Within optB88-vdW//rev-vdW-DF2, AlF adsorbed on W(110) (remark: the same calculation in rev-vdW-DF2 missed its lab check on binding energies) is found to have a harmonic Gibbs free energy of adsorption at 10 Pa and 200 °C of -1.42 eV, a harmonic Gibbs free energy of adsorption at 10 Pa and 300 °C of -1.19 eV and a harmonic Gibbs free energy of adsorption at 10 Pa and 400 °C of -0.97 eV.
Within rev-vdW-DF2, SiBrI3 adsorbed on Si-terminated C54-TiSi2(111) (remark: this method missed its lab check on binding energies) is found to have a harmonic Gibbs free energy of adsorption at 10 Pa and 200 °C of 0.61 eV, a harmonic Gibbs free energy of adsorption at 10 Pa and 300 °C of 0.88 eV and a harmonic Gibbs free energy of adsorption at 10 Pa and 400 °C of 1.14 eV.